Simulation summary

Q: What does DFT-HSE06 give for an O vacancy in amorphous InGaZnO4 of low density (5.53 g/cm³) (remark: a learned potential made the glass; probably too shallow; leaves out levels buried in the valence band; some of its traps are shallow in r2SCAN, and may ionise in a larger cell)?
A: The standard deviation over sites of the filled Kohn-Sham defect level (charge 0) is 0.36 eV.